Computed values

We ran HSE06 hybrid DFT on Pb5Sn2Se6Te in P1 and found that its calculated widest DOS gap near the Fermi level E_F is 0.334 eV and its calculated highest occupied to lowest unoccupied eigenvalue gap is 0.334 eV.
We ran DFT (PBEsol) on PtBiS (platinum bismuth sulfide) in P213 (remark: without LO-TO splitting) and found that its highest optical phonon frequency at Γ is 264 1/cm.
When Zr2MoSi2 (zirconium molybdenum silicide) in P4/mbm is calculated with HSE06 hybrid DFT, the average DOS within approximately ±0.4 eV of the Fermi level is 0.284 states/eV per atom.
When Zr3Se2 in I4/mmm is calculated with HSE06 hybrid DFT (remark: doubtful: it includes the strain energy of another functional's geometry), the heat of formation is -1.21 eV per atom.